{"formula": "KRh₂P₂", "sg": "#139", "case": "crystal structure from r2SCAN", "xc": "r2SCAN+SOC", "mean Fermi velocity [×10⁵ m/s]": 6.03}
{"formula": "corundum (alumina)", "case": "substitutional gadolinium impurity at the aluminum site, electrically neutral, 1x10^20 defects/cc", "xc": "PBEsol (partly with r2SCAN force constants) + T-matrix and Boltzmann transport", "remark": "the same calculation in r2SCAN missed its lab check", "mean phonon-defect scattering rate (2 THz) [ns⁻¹]": 7.1, "mean phonon-defect scattering rate (3 THz) [ns⁻¹]": 280, "mean phonon-defect scattering rate (4 THz) [ns⁻¹]": 330, "mean phonon-defect scattering rate (6 THz) [ns⁻¹]": 130, "mean phonon-defect scattering rate (8 THz) [ns⁻¹]": 150, "mean phonon-defect scattering rate (12 THz) [ns⁻¹]": 170}
{"formula": "Al,Ge-codoped polar orthorhombic (Pca2_1) HfO₂ with Al on 12.5% and Ge on 6.25% of the cation sites and compensating vacancies on 3.12% of the O sites", "case": "σ = 0, Hf₂₆Al₄Ge₂O₆₂ SQS (one configuration), monodomain, direction 1 = longest axis, direction 3 = +P defined from the fluorite structure", "xc": "DFT (LDA)", "remark": "not checked against measurements; the polar phase is strongly distorted", "elastic constant C44 [GPa]": 68, "elastic constant C55 [GPa]": 48, "elastic constant C66 [GPa]": 77}
{"formula": "amorphous SiO2 with 4.1 OH per nm²", "case": "etch step (*O)3Si(OH) + HCl(g) → (*O)3SiCl + H2O(g) (HCl replacing OH), at a site where one Si atom starts bonded to O at 1.60, O at 1.63, O at 1.64, O at 1.64 Å, 1.45 nm² cell", "xc": "rev-vdW-DF2//r2SCAN+rVV10", "remark": "not checked against measurements; one patch of a glass that a learned potential made; one site of one small amorphous model; the surface is metastable, as it has a lower form", "adsorption energy before reaction (negative if bound) [eV]": -0.33, "reaction energy (from the separated reactants to the separated products) [eV]": 0.22, "reaction energy (from the separated reactants to the separated products, at the best site found) [eV]": 0.17, "reaction energy (from the separated reactants to the adsorbed products, before desorption) [eV]": 0.14, "desorption energy of the gaseous product [eV]": 0.08}
{"formula": "perovskite-type SmScO₃", "case": "Pnma (No. 62), zero-stress lattice, pseudocubic setting a ≤ b ≤ c, mechanically clamped single domain at 0 K", "xc": "r2SCAN+rVV10 with PBEsol's Born charges and ε∞", "lowest principal static permittivity": 21.7, "middle principal static permittivity": 24.8, "highest principal static permittivity": 25.4}
{"formula": "dissociative electron ionisation of isolated GeF₂(OH) (products: GeF₂, OH⁺, 2 e⁻)", "xc": "B2GP-PLYP-D3(BJ)//ωB97X-D3(BJ)", "remark": "not checked against measurements", "thermochemical threshold energy at 0 K [eV]": 14.86}
{"formula": "SrAu₂In₂", "sg": "#62", "case": "r²SCAN meta-GGA geometry, axes labelled c, a, b from longest to shortest", "xc": "HSE06 + Boltzmann transport with a constant relaxation time", "remark": "the same calculation in r2SCAN missed its lab check on Hall coefficients for a constant mean free path", "ordinary weak-field Hall coefficient at 295 K (negative if electron-like) (field along a) [×10⁻¹⁰ m³/C]": 1.37, "ordinary weak-field Hall coefficient at 295 K (negative if electron-like) (field along b) [×10⁻¹⁰ m³/C]": -2.60, "ordinary weak-field Hall coefficient at 295 K (negative if electron-like) (field along c) [×10⁻¹⁰ m³/C]": 2.83, "ordinary weak-field Hall coefficient at 295 K (negative if electron-like) (averaged over directions) [×10⁻¹⁰ m³/C]": 0.535}
{"formula": "indium phosphide", "case": "substitutional sodium impurity at the indium site, energetically preferred configuration in each charge state", "xc": "DFT (r2SCAN)", "transition level above valence band (-1/-2) [eV]": 0.35, "pressure coefficient of the transition level's height above the valence band (-1/-2) [meV/GPa]": -1, "pressure coefficient of the transition level's depth below the conduction band (-1/-2) [meV/GPa]": 86}
{"formula": "0.25 ML O(fcc)/Ir(111)-(2×2)", "case": "Ta atom (in C10H28N5Ta; bonded to 5 N, and to O of the surface) of reacted Ta(NMe2)5 (split into C10H28N5Ta (on Ir and O) and 2 × H (on Ir)), 0.98 nm⁻² coverage", "xc": "PBEsol ΔSCF on r2SCAN+rVV10 geometries", "remark": "not checked against measurements; other products may be lower; less sure for a transition metal in a compound", "core-level Ta 4f7/2 binding-energy shift (relative to Ta bonded to 5 N in gaseous Ta(NMe2)5, after adding the adsorbate-free surface's work function) [eV]": 0.73}
{"formula": "Mo vacancy in free-standing monolayer 2H-MoS₂ under 2% biaxial tensile strain", "xc": "dielectric-dependent range-separated hybrid r2SCAN", "remark": "a charge is only barely stable", "highest stable charge [e]": 1, "lowest stable charge [e]": -2}
{"formula": "La₂Ni₃", "sg": "#64", "case": "DFT-r2SCAN optimised structure, a0 < c0 < b0", "xc": "r2SCAN + Boltzmann transport with a constant mean free path", "remark": "not checked against measurements", "transverse orbital magnetoresistance Δρ/ρ (averaged over three axes, with field times mean free path at 100 T nm) [%]": 2.2, "transverse orbital magnetoresistance Δρ/ρ (averaged over three axes, with field times mean free path at 1000 T nm) [%]": 58, "longitudinal orbital magnetoresistance Δρ/ρ (averaged over three axes, with field times mean free path at 100 T nm) [%]": 0.96, "longitudinal orbital magnetoresistance Δρ/ρ (averaged over three axes, with field times mean free path at 1000 T nm) [%]": 18}
{"formula": "gas-phase reaction Ru(cyclo[CHCHCHCHN])(EtCp) + Si(NH2)4 → Ru(NHSi(NH2)3)(EtCp) + cyclo[CHCHCHCHNH]", "case": "second reactant: a molecular model of an amino group; surface modeled: silicon nitride", "xc": "PBE0-D3(BJ)//ωB97X-D3(BJ)", "remark": "not checked against measurements; the new group bends back onto the metal, which a surface may not allow", "reaction enthalpy at 298 K [kJ/mol]": 102.5}
{"formula": "aqueous-phase [YCl(H₂O)₇]2+", "case": "triangular dodecahedral, 2S+1 = 1", "xc": "ωB97M-V/SMD//B3LYP-D4 with no outer waters", "intrinsic atomic orbital charge on Y [e]": 1.37, "intrinsic atomic orbital charge on the Cl ligand [e]": -0.60, "mean intrinsic atomic orbital charge per water ligand [e]": 0.17, "intrinsic atomic orbital charge on the most positive H [e]": 0.437}
{"formula": "CaF2", "sg": "Fm-3m", "case": "vacancy of Ca next to a vacancy of F, charge -1, atom: Ca with 7 F at 2.22 to 2.35 Å, 2.5 Å from the defect", "xc": "HSE06 ΔSCF on r2SCAN geometries", "remark": "such values missed their lab check, which had only other elements", "core-level Ca 2p binding-energy shift (relative to the perfect crystal) [eV]": -0.45}
{"formula": "SiO* → O* + Si* on Al-terminated Al₃Ti(110)", "xc": "RPBE//rev-vdW-DF2", "remark": "not checked against measurements", "reaction energy (each species adsorbed separately) [eV]": -0.95}
{"formula": "amorphous 1:3:6 indium-gallium-zinc oxide", "case": "O atom (bonded to 2 In, 1 Ga and 1 Zn at 1.87 to 2.27 Å), quenched structure 1, no defects", "xc": "DFT (r2SCAN)", "remark": "such values missed their lab check; a learned potential made the glass", "quadrupole coupling C_Q of ¹⁷O [MHz]": 5.38, "field-gradient asymmetry η": 0.18}
{"formula": "2H-tungsten diselenide", "case": "cobalt interstitial", "xc": "hybrid DFT (HSE06)", "remark": "a lower state may be missing; less sure for a partly filled d or f shell; this method missed its lab check", "transition level above valence band (+1/0) [eV]": 1.20, "transition level below conduction band (+1/0) [eV]": 0.31}
{"formula": "3-atom Rh cluster on the β-Si₃N₄(10-10) surface with NH₂ and NH groups at 4.5 and 4.5 per nm², respectively", "case": "most stable structure located, not reacted with the substrate", "xc": "r2SCAN+rVV10", "remark": "this method missed its lab check; may include a change of the surface itself; the flat form isn't level", "energy per atom relative to the bulk metal [eV]": 2.85, "binding energy per atom against free atoms (positive if bound) [eV]": 2.94}
{"formula": "anatase TiO₂:Nd (2 Nd replacing Ti, 1 O vacancy, 16-formula-unit cell)", "case": "most stable configuration found, fully relaxed cell", "xc": "r2SCAN+rVV10", "remark": "this method missed its lab check; the rutile cell is partly reconstructed; the rutile cell can't hold a distortion that may lower it; these methods wrongly put other TiO2 phases below rutile", "energy relative to the rutile phase [meV per formula unit]": -6.0}
{"formula": "4H-SiC", "sg": "P63mc", "case": "Zn on Si's site, in its lowest form at each charge", "xc": "hybrid DFT (HSE06)", "remark": "not checked against measurements", "transition level above the valence band top at a hydrostatic volume change of -1.5% (-1/-2) [eV]": 1.330, "transition level above the valence band top at a hydrostatic volume change of +1.5% (-1/-2) [eV]": 1.315, "transition level above the valence band top at -2% biaxial strain in the (001) plane (-1/-2) [eV]": 1.334, "transition level above the valence band top at +2% biaxial strain in the (001) plane (-1/-2) [eV]": 1.174, "transition level above the valence band top at -1% strain under uniaxial stress along [100] in the most favourable orientation (-1/-2) [eV]": 1.297, "transition level above the valence band top at +1% strain under uniaxial stress along [100] in the most favourable orientation (-1/-2) [eV]": 1.307}
{"formula": "(3 NH₂ + 1 NH₃) per 4 top Al atoms on AlN(0001)", "case": "reaction N-H* + Hf(NO3)4 → N-Hf(NO3)3* + HNO3, supercell area of 1.00 nm²", "xc": "r2SCAN+rVV10", "remark": "this method missed its lab check on barriers; a higher saddle may lie on the way; the adsorbed molecule has a nearly broken bond; the polar slab has an unscreened field", "activation barrier (from the adsorbed state) [eV]": 1.90}
{"formula": "a-InGaO (In:Ga = 1:1)", "case": "O atom (bonded to 2 In and 1 Ga; to 3 In and 1 Ga without the defect; 2.14 Å from the defect) at interstitial H (charge +1; as a hydroxyl; nearest metals In at 2.6 Å, In at 2.7 Å, In at 2.7 Å, In at 3.0 Å and Ga at 3.0 Å)", "xc": "LAK on r2SCAN geometries", "remark": "such values missed their lab check; a learned potential made the glass; includes a lasting rearrangement of the glass", "quadrupole coupling C_Q of ¹⁷O [MHz]": -1.64}
{"formula": "pristine Si(001)(2×1)", "case": "band of the rock of AsH2 bonded to Si (one mode per cell) at the reacting site after the step AsH3(g) → AsH2* + H* (at neighbouring atoms of two dimers in one row (bare Si and bare Ge)), simulation cell of 2.4 nm²", "xc": "DFT (PBEsol)", "remark": "the product may have lower forms", "harmonic wavenumber [cm-1]": 600}
{"formula": "gaseous Si(allyl)H3", "xc": "PBE0-D3(BJ)", "shortest Si-C distance (centre to ligand) [Å]": 1.886, "longest Si-C distance (centre to ligand) [Å]": 3.735, "Si-H distance (centre to ligand) [Å]": 1.488, "intrinsic atomic orbital charge on the central Si [e]": 0.65, "Bader charge on the central Si [e]": 2.71}